First-principles data

formula & system & theory & remark & log10 of the permeability in mol/(m s Pa) (dilute gas, 25 °C, median over 5 cells) & log10 of the permeability in mol/(m s Pa) (dilute gas, 200 °C, median over 5 cells) & log10 of the permeability in mol/(m s Pa) (dilute gas, 400 °C, median over 5 cells) & log10 of the permeability in mol/(m s Pa) (dilute gas, 900 °C, median over 5 cells) \\
\hline
densified SiO₂ glass & one HCl molecule & transition-state theory on r2SCAN on r2SCAN+rVV10 geometries & not checked against measurements; the glass is a bond-switching model; for the intact gas, which may also react with the glass; uncertain by an order of magnitude or more; a real film may be far more permeable; in some cells the top is approximate, as no saddle converged & -60.2 & -43.9 & -35.6 & -27.1 \\